Calculated properties

When Ir(C2H4)2Cp adsorbed on Ir(211) precovered with 7.7 O per nm² (1.82 nm² cell) is calculated with RPBE//rev-vdW-DF2 (remark: the same calculation in rev-vdW-DF2 missed its lab check on clean surfaces), the formation energy (against Ir(C2H4)2Cp(g)) is -0.23 eV.
We ran LAK on r2SCAN geometries on an O atom (bonded to 3 Ga; 1.98 Å from the defect) at interstitial H (charge +1; as a hydroxyl; nearest metals Zn at 2.4 Å, Ga at 2.6 Å, In at 2.7 Å, Ga at 2.9 Å and Ga at 3.3 Å) in amorphous oxide with a metal composition of In:Ga:Zn = 1:4:1 (remark: such values missed their lab check; a learned potential made the glass) and found that its nuclear quadrupole coupling constant C_Q of ¹⁷O is 4.48 MHz.
When a surface O atom (bonded to H and 2 Al, and to Ti of the adsorbate; level with the adsorbate-free surface's top heavy atom) beside the adsorbed product of the step O-H* + O-TiCl3* → (O)2TiCl2* + HCl (earlier: TiCl4 binds at O-H and loses Cl as HCl) on hydroxylated α-Al2O3(0001), with 15.3 bridging OH per nm² (coverage 0.73 per nm²) is calculated with PBEsol ΔSCF on r2SCAN+rVV10 geometries (remark: its lab check passed, but had no case like this; the product may have lower forms), the O 1s core-level binding energy (CLBE, from the surface's pre-adsorption vacuum level, aligned to one measured peak) is 536.21 eV and the O 1s BE shift from the substrate signal is 1.87 eV.
When Co on B's site in BN (F-43m) (charge 0, spin 1, about Cs symmetry, nucleus: Co with 4 N at 1.77 to 1.79 Å, part of the defect and with the most spin) is calculated with r2SCAN on HSE06 geometries (remark: transition-metal guests' couplings missed their lab check; the orbital term is left out, and may be large; in a test radical the isotropic part was over 25% off the all-electron value), the isotropic hyperfine coupling constant of ⁵⁹Co is -72.6 MHz and the anisotropic ⁵⁹Co hyperfine parameter b (A∥ = a + 2b) is 47.2 MHz.
When a Zn atom (neighbours O at 1.90, 1.99 and 2.12 Å; H at 1.76 Å; nearest metal Ga at 2.86 Å; 1.76 Å from the defect) at an O vacancy holding one H (charge 0; as H on metal; the missing O was bonded to 1 Ga and 2 Zn; nearest metals Ga at 1.9 Å, Zn at 1.9 Å, Zn at 2.2 Å, Zn at 3.4 Å and Ga at 3.8 Å) in a-InGaZnO4 is calculated with r²SCAN (remark: not checked against measurements; a learned potential made the glass; it may ionize in a larger cell; the isotropic part lacks core polarization; this form is never the stable one in HSE06), the zinc-67 isotropic hyperfine constant is 35.0 MHz, the smallest-magnitude principal value of the ⁶⁷Zn hyperfine tensor is 32.1 MHz, the principal value of A(⁶⁷Zn) with the second-largest magnitude is 33.7 MHz and the largest-magnitude ⁶⁷Zn A-tensor principal component is 39.3 MHz.
We ran rev-vdW-DF2 on N(CH3)2 adsorbed on Al-terminated Al3Ti(110) precovered with 11.4 C per nm² (1.4 nm² cell) (remark: the surface itself rearranges; an adsorbed state may be short-lived; may include a further rebuilding of the surface) and found that its ΔWF on adsorption is -0.34 eV and its maximum harmonic vibrational wavenumber of the adsorbate is 3022 cm^-1.
When the ligand transfer F* + SnCl4 → Cl* + SnFCl3, which hands Cl to a top In atom (originally bonded to 3 O and 3 F) on fluorinated bixbyite In2O3(111) with 3.4 F/nm² (1.78 nm² cell) is calculated with r2SCAN+rVV10, the bond distance of the new Cl–In bond in the final state is 2.62 angstrom.
When thermal-mode ALD Ru on Ru(0001) (precursor: RuH2(PF3)4, co-reactant: O3) (doses: 10 Pa for 2 s then 100 Pa for 10 s, with 5 s purges) is calculated with a mean-field microkinetic model on r2SCAN+rVV10//rev-vdW-DF2 (worse than guessing on published processes) (remark: this model missed its lab check; no growth of Ru, with solid RuO2 favoured; that may be false, as this functional puts deposition too far uphill), the net Ru loading per cycle at T = 300 °C is 0.00 atoms/nm².
We ran r²SCAN on an O atom (bonded to 3 In and 1 Ga at 1.89 to 2.29 Å) in amorphous In-Ga-Zn oxide (In:Ga:Zn = 3:1:1) (defect-free, quenched sample 6) (remark: such values missed their lab check; a learned potential made the glass; the sign means little, as η is near 1) and found that its nuclear quadrupole coupling constant C_Q of ¹⁷O is -2.27 MHz and its EFG asymmetry parameter η is 0.96.
When In on Hf's site next to interstitial Li in monoclinic HfO2 (P21/c) (charge +1, spin 1/2, about C1 symmetry, nucleus: Li with 5 O at 1.84 to 2.13 Å, 1 In at 2.36 Å and 1 Hf at 2.62 Å, part of the defect, 6.38 Å from the atom with the most spin) is calculated with PBEsol on HSE06 geometries, the isotropic hyperfine constant a(⁷Li) is -0.22 MHz, the dipolar HFCC A_dip of ⁷Li (A∥ = A_iso + 2A_dip) is 0.25 MHz, the CQ(⁷Li) is -0.25 MHz and the net unpaired spin inside the atomic Voronoi polyhedron is 0.000 electrons.
When GaAlAs2 (P-4m2) with Te on 3.12% of the As sites (6.8×10²⁰ cm⁻³) (ordered alloy, periodic array of neutral dopants, at the undoped r2SCAN lattice, no spin-orbit coupling) is calculated with r²SCAN (remark: not checked against measurements), the rigid-band Fermi level above the CBM of the pristine host at the same electron density is 0.440 eV and the DOS at the Fermi level in the rigid-band approximation (undoped host, same electron density) is 5e+21 per eV per cm³.
We ran HSE06 on r2SCAN geometries on a Ga atom (bonded to 4 O; 3.98 Å from the defect) at an O vacancy (charge 0; the missing O was bonded to 3 Ga; nearest metals Ga at 1.6 Å, Ga at 2.5 Å, Zn at 2.6 Å, Ga at 2.6 Å and Ga at 3.3 Å) in amorphous oxide with a metal composition of In:Ga:Zn = 1:3:2 (remark: such values missed their lab check; a learned potential made the glass) and found that its ⁷¹Ga NMR quadrupolar coupling parameter C_Q is 20.3 MHz.
When a F–Zn defect pair (F_O–Zn_Ga) in β-Ga2O3 (C2/m, monoclinic) (charge 0, on the O site with 3 Ga at 1.84 to 1.94 Å and the Ga site with 4 O at 1.84 to 1.87 Å, atom: Zn with 3 O at 1.87 to 1.90 Å and 1 F at 2.09 Å, part of the defect) is calculated with PBEsol ΔSCF on r2SCAN geometries (remark: such values missed their lab check, which had only other elements), the Zn 2p XPS chemical shift vs. Zn on the Ga site (q = -1) is 0.98 eV.
We ran PBEsol at r2SCAN's lattice on a S–N defect pair (S_C–N_i) in 4H-SiC (4H polytype, charge +1, C1 symmetry) and found that its nitrogen–carbon bond distance in the defect center is 1.418 angstrom.
We ran GGA-PBEsol on rhombohedral GeTe (R3m, rhombohedral) (polar rhombohedral structure, in tension along [10-1-1], other stresses relaxed) and found that its Cauchy stress at 1% tensile strain is 0.68 GPa, its Cauchy stress at 2.5% tensile strain is 1.54 GPa, its Cauchy stress at 5% tensile strain is 2.56 GPa, its Cauchy stress at 7.5% tensile strain is 3.15 GPa, its Cauchy stress at 10% tensile strain is 3.42 GPa and its Cauchy stress at 12.5% tensile strain is 3.44 GPa.
We ran G0W0@ωB97X-D3(BJ)//ωB97X-D3(BJ) on gaseous NiCl2(NMe3) (name: dichloro(trimethylamine)nickel) (remark: not checked against measurements) and found that its EB of occupied level 13 (numbered from the HOMO, degenerate levels grouped) is 12.2 eV, its EB of occupied level 14 (numbered from the HOMO, degenerate levels grouped) is 12.7 eV, its EB of occupied level 15 (numbered from the HOMO, degenerate levels grouped) is 13.2 eV, its EB of occupied level 16 (numbered from the HOMO, degenerate levels grouped) is 13.2 eV, its EB of occupied level 17 (numbered from the HOMO, degenerate levels grouped) is 13.7 eV and its EB of occupied level 18 (numbered from the HOMO, degenerate levels grouped) is 14.0 eV.